{"formula": "CoPtCu10", "sg": "C2/m", "case": "P = 6 GPa", "xc": "PBEsol", "magnetic moment per atom [μB/atom]": 0.10}
{"formula": "Ru3Cu2Ag", "sg": "P3m1", "xc": "WC", "magnetic moment per atom [μB/atom]": 0.07}
{"formula": "AgMn2GaSe4", "sg": "I-42m", "xc": "AM05", "remark": "not the ground state", "magnetic moment per atom [μB/atom]": 1.25}
{"formula": "CrRh2Sn", "sg": "I4/mmm", "case": "uniaxially strained by -2% along [110]", "xc": "PBEsol", "magnetic moment per atom [μB/atom]": 0.00}
{"formula": "Li2ReBr6", "sg": "R-3", "xc": "HSE06", "remark": "not the ground state", "magnetic moment per atom [μB/atom]": 0.33}
{"formula": "CuAgCoBr4", "sg": "I-4", "case": "uniaxially strained by +1.5% along [110]", "xc": "LDA", "magnetic moment per atom [μB/atom]": 0.43}
{"formula": "FeC2N2S2", "sg": "C2/m", "case": "uniaxially strained by +1.5% along [100]", "xc": "r2SCAN+rVV10", "remark": "not the ground state", "magnetic moment per atom [μB/atom]": 0.57}
{"formula": "TaTiMn4", "sg": "F-43m", "xc": "WC", "magnetic moment per atom [μB/atom]": 0.21}